Compound, System, Theory, Remark, Result
bare amorphous HfO2, "reaction Ru(tmm)(CO)3 → Ru(tmm)(CO)2* + CO (Ru(tmm)(CO)3 = tricarbonyl(trimethylenemethane)ruthenium) at a full inhibitor layer of aniline (bound by aniline → C6H6N* + H*; 1.7 per nm²), 1.19 nm² cell, gas at 10 Pa", transition-state theory on rev-vdW-DF2//r²SCAN+rVV10, not checked against measurements; an unconfirmed saddle; one patch of a glass that a learned potential made; with estimated vibrations, "log10 of the net rate per site in s⁻¹, ignoring competing reactions (150 °C) -17.7; log10 of the net rate per site in s⁻¹, ignoring competing reactions (250 °C) -14.5; log10 of the net rate per site in s⁻¹, ignoring competing reactions (350 °C) -12.3"
bare W(110), "reaction Hf(NMe2)4 → C8H23HfN4* + H* (by C-H scission; Hf(NMe2)4 = tetrakis(dimethylamido)hafnium) at a full inhibitor layer of pentanenitrile (bound by BuCN → C5H8N* + ½ H2; 2.7 per nm²), less one molecule per cell,, 1.48 nm² cell", r²SCAN+rVV10, an unconfirmed saddle, Bader charge of the reacting W atom at the transition state 0.21 e; Bader charge of the reacting C atom at the transition state 0.31 e; Bader charge of the reacting H atom at the transition state -0.22 e
"H/O/TiN(111) with a full O layer on the next-layer N sites and an H:O ratio of 1:3, H sitting on O", "reaction O-H* + HfCl4 → O-HfCl3* + HCl at a full inhibitor layer of 3-hexyne (bound by hexyne + H* → C6H11*; 3.1 per nm²), less one molecule per cell,, 1.62 nm² cell, gas at 10 Pa", transition-state theory on r²SCAN+rVV10, not checked against measurements; the top may be a constrained point on the way into the layer; with estimated vibrations, Arrhenius activation energy of the reaction from the adsorbed state (250 °C) 0.31 eV; log10 of the prefactor of the reaction from the adsorbed state in s⁻¹ (250 °C) 10.9; log10 of the rate constant of the reaction from the adsorbed state in s⁻¹ (250 °C) 7.9; log10 of the reverse rate constant in s⁻¹ (250 °C) 3.8; log10 of the reaction probability per collision (250 °C) -4.2
clean Cu(111), "reaction Ru(chd)(CO)3 → Ru(CO)3* + chd* (Ru(chd)(CO)3 = tricarbonyl(1,3-cyclohexadiene)ruthenium) at a full inhibitor layer of aniline (bound by aniline → C6H6N* + ½ H2; 5.4 per nm²), 1.48 nm² cell, gas at 10 Pa", transition-state theory on optB88-vdW//r²SCAN+rVV10, "not checked against measurements; a surface atom is drawn up, over an unknown barrier; from a constrained structure, not a true saddle; the final products' energy is unknown; with estimated vibrations", "log10 of the net rate per site in s⁻¹, ignoring competing reactions (150 °C) -30.2; log10 of the net rate per site in s⁻¹, ignoring competing reactions (250 °C) -24.5; log10 of the net rate per site in s⁻¹, ignoring competing reactions (350 °C) -20.5"
clean Ru(0001), "reaction C6H9* + H2 → BuCCH + H* at a full inhibitor layer of 1-hexyne (bound by BuCCH → C6H9* + ½ H2; 6.3 per nm²), 1.57 nm² cell, gas at 10 Pa", transition-state theory on r²SCAN+rVV10, this method missed its lab check on layers' densities and losses; a higher saddle may lie on the way; a lower path may exist; the loss may only thin the layer, "log10 of the net rate per site in s⁻¹, ignoring competing reactions (150 °C) -12.5; log10 of the net rate per site in s⁻¹, ignoring competing reactions (250 °C) -9.6; log10 of the net rate per site in s⁻¹, ignoring competing reactions (350 °C) -7.5; log10 of the net rate per site in s⁻¹, ignoring competing reactions (450 °C) -6.0"
"SiO2(101) (α-cristobalite, 4.9 single SiOH/nm²)", "reaction O-H* + Ru(tmm)(CO)3 → O-Ru(CO)3(tmm·H)* (Ru(tmm)(CO)3 = tricarbonyl(trimethylenemethane)ruthenium) at a full inhibitor layer of (dimethylamino)trimethylsilane (bound by SiMe3(NMe2) + H* → SiC3H9* + C2H7N; 2.5 per nm²), less one molecule per cell,, 1.63 nm² cell, gas at 10 Pa", transition-state theory on r²SCAN+rVV10, "not checked against measurements; the product can fall back, so it assumes a further step that takes 1 s; with estimated vibrations", "log10 of the net rate per site in s⁻¹, ignoring competing reactions (150 °C) -7.4; log10 of the net rate per site in s⁻¹, ignoring competing reactions (250 °C) -8.4; log10 of the net rate per site in s⁻¹, ignoring competing reactions (350 °C) -9.3"